Computed values

Formula & Space group & Functional & Volume [Å³ per atom] \\
\hline
TiNbPt2 & P4/mmm & r²SCAN & 15.8 \\